Computed values

| formula | space group | theory | mean Ti Bader volume [Å³] | mean Rh Bader volume [Å³] | mean Cu Bader volume [Å³] |
|---|---|---|---|---|---|
| TiRh2Cu | P4/mmm | DFT (r2SCAN) | 9.0 | 16.6 | 11.5 |